DFT results

r2SCAN+rVV10 gives the WTeO6 (10-11) surface in R-3, no. 148 a semilocal ionisation energy of 7.31 eV and a semilocal electron affinity of 4.82 eV.